Crystal; Functional; Remark; log10 of the pseudo-first-order rate coefficient (s⁻¹) at 200 °C under 100 Pa of the co-reactant; log10 of the pseudo-first-order rate coefficient (s⁻¹) at 300 °C under 100 Pa of the co-reactant; log10 of the pseudo-first-order rate coefficient (s⁻¹) at 400 °C under 100 Pa of the co-reactant
gas-phase reaction Ti(C5Me5)(OMe)3 + H2O → Ti(OH)(OMe)3 + C5Me5H; transition-state theory on PBE0-D3(BJ); "not checked against measurements; the barrier from the reactants' complex may be much higher"; -9.6; -7.5; -6.1